CsK2La3S6 [C2/m] was studied in B3LYP, where its calculated E_gap equals 3.97 eV.